Compound	System	Method	Remark	Result
bare Rh(111)	band of the antisymmetric C-H stretch of CH3 bonded to three Rh (2 modes per cell) at the reacting site after the step InMe3 → InMe2* + Me*, 1.0 nm² cell	GGA-PBEsol	the product may have lower forms	mean bond length ⟨r⟩ of the stretching bonds 1.136 Å
(0001)-oriented α-Al₂O₃ with a hydroxylated surface (15.3 bridging OH sites/nm²)	band of the Al-O stretch of OH bonded to two Al and Hf (mixed with the C-C stretch of CH3 bonded to C; one mode per cell) at the reacting site after the step O-H* + Hf(MeCp)2Me(OMe) → O-Hf(MeCp)2(OMe)* + CH4, 1.4 nm² per periodic cell	GGA-PBEsol	the product may have lower forms	mean bond length ⟨r⟩ of the stretching bonds 1.863 Å
amorphous InGaZnO4 with 6.9 OH per nm²	band of the O-H stretch of OH bonded to Ga (one mode per cell) at the reacting site after the step O-H* + AlMe3 → O-AlMe2* + CH4, 1.2 nm² cell	r2SCAN+rVV10	one small patch, and a learned potential made the glass; the product may have lower forms	mean bond length ⟨r⟩ of the stretching bonds 0.962 Å; Cartesian spring constant between the bonded atoms along the internuclear axis 49.9 eV/Å²
(110) face of zinc-blende ZnS covered with one H₂S per outermost zinc atom, with one in three molecules dissociated into SH and H	band of the S-H stretch of SH bonded to Zn (one mode per cell) at the reacting site before the step S-H* + MoO2Cl2 → S-MoO2Cl* + HCl, 1.2 nm² per periodic cell	rev-vdW-DF2	-	mean bond length ⟨r⟩ of the stretching bonds 1.358 Å
half a monolayer of O in threefold-hollow sites on Mo(110), 2×1	band of the antisymmetric C-H stretch of CH3 bonded to Si (6 modes per cell) at the reacting site after the step SiMe3(NMe2) → SiMe3* + NMe2*, 1.1 nm² per periodic cell	rev-vdW-DF2	the product may have lower forms	mean bond length ⟨r⟩ of the stretching bonds 1.102 Å
otherwise H-covered Si(110)	band of the Ge-Si stretch of SiH3 bonded to Ge (one mode per cell) at the reacting site before the step SiH3* → SiH* + H2(g) (at two bonded surface atoms (Ge-SiH3 and Ge-H)), 1.3 nm² cell	rev-vdW-DF2	-	mean bond length ⟨r⟩ of the stretching bonds 2.406 Å
pristine Al(111) slab	band of the antisymmetric C-H stretch of CH3 bonded to Si (4 modes per cell) at the reacting site after the step SiMe3* → SiMe2* + Me* (earlier: SiMe3(NMe2) dissociates at its bond to NMe2), 1.1 nm² per periodic cell	rev-vdW-DF2	the product may have lower forms	mean bond length ⟨r⟩ of the stretching bonds 1.104 Å
pristine Ru(0001) slab	band of the C-O stretch of CO bonded to W (the higher in wavenumber of 2 such; one mode per cell) at the reacting site after the step W(CO)6 → W(CO)5* + CO*, 1.0 nm² per periodic cell	r2SCAN+rVV10	the product may have lower forms	mean bond length ⟨r⟩ of the stretching bonds 1.144 Å; Cartesian spring constant between the bonded atoms along the internuclear axis 104.5 eV/Å²
α-cristobalite SiO₂(101) surface with 4.9 single silanol groups per nm²	band of the Si-O stretch of O bonded to Hf and Si (one mode per cell) at the reacting site after the step Hf-O-H* + Ti(OMe)4 → Hf-O-Ti(OMe)3* + MeOH (earlier: HfCl4 binds at O-H and loses Cl as HCl, then H2O replaces the grafted group's Cl with OH, releasing HCl (three times)), 1.6 nm² per periodic cell	GGA-PBEsol	the product may have lower forms	mean bond length ⟨r⟩ of the stretching bonds 1.612 Å
clean Si0.75Ge0.25(001)-2×1	band of the Si-Si stretch of SiH bonded to two Cl and Si (mixed with the symmetric Si-Cl stretch of Cl bonded to Si; motion of the slab's own bonds; one mode per cell) at the reacting site after the step SiH2Cl2(g) → SiHCl2* + H* (at the two atoms of one dimer (bare Si and bare Si)), 2.4 nm² cell	r2SCAN+rVV10	the product may have lower forms	mean bond length ⟨r⟩ of the stretching bonds 2.319 Å; Cartesian spring constant between the bonded atoms along the internuclear axis 9.9 eV/Å²; portion of the band attributable to the stated motion 33 %
fluorinated rutile TiO2(110), with 5.2 terminal F and 5.2 bridging F per nm²	band of the symmetric Ti-F stretch of F bonded to two Ti (mixed with the motion of the slab's own bonds; 6 modes per cell), 1.1 nm² per periodic cell	rev-vdW-DF2	one of several forms of this termination	mean bond length ⟨r⟩ of the stretching bonds 1.984 Å
aminated m-HfO₂(001) carrying 3.8 μ2-NH₂ and 3.8 μ2-OH per nm²	band of the Hf-O stretch of O bonded to Hf and Mo (mixed with the skeletal bend at Mo bonded to Cl, N and four O; the lower in wavenumber of 2 such; one mode per cell) at the reacting site after the step N-H* + MoO2Cl2 → N-MoO2Cl* + HCl, 1.1 nm² per periodic cell	GGA-PBEsol	the product may have lower forms	mean bond length ⟨r⟩ of the stretching bonds 2.196 Å
bare InP(110)	band of the C-H stretch of CH3 bonded to N (the lower in wavenumber of 2 such; one mode per cell) at the reacting site after the step SiMe3(NMe2) → SiMe3* + NMe2*, 1.5 nm² cell	rev-vdW-DF2	the product may have lower forms	mean bond length ⟨r⟩ of the stretching bonds 1.114 Å
β-Si₃N₄(0001) with no adsorbed species	band of the N-C stretch of CH3 bonded to N (mixed with the C-C stretch of CH3 bonded to C; the lower in wavenumber of 2 such; one mode per cell) at the reacting site after the step Hf(NEtMe)4 → Hf(NEtMe)3* + NEtMe*, 1.5 nm² per periodic cell	GGA-PBEsol	the product may have lower forms	mean bond length ⟨r⟩ of the stretching bonds 1.487 Å
pristine Ir(111) slab	band of the C-C stretch of CH bonded to two C and Ir (mixed with the C-C stretch of C bonded to three C; one mode per cell) at the reacting site after the step Pt(MeCp)Me3 → Pt(MeCp)Me2* + Me*, 1.0 nm² per periodic cell	rev-vdW-DF2	other bonds also changed, which the equation doesn't show; the product may have lower forms	mean bond length ⟨r⟩ of the stretching bonds 1.449 Å
adsorbate-free Si₀.₂₅Ge₀.₇₅(001)-2×1	band of the Si-Si stretch of SiH3 bonded to Si (mixed with the motion of the slab's own bonds; one mode per cell) at the reacting site after the step Si2H6(g) → Si2H5* + H* (at the two atoms of one dimer (bare Si and bare Si)), 2.5 nm² per periodic cell	r2SCAN+rVV10	the product may have lower forms	mean bond length ⟨r⟩ of the stretching bonds 2.344 Å; Cartesian spring constant between the bonded atoms along the internuclear axis 9.2 eV/Å²; portion of the band attributable to the stated motion 48 %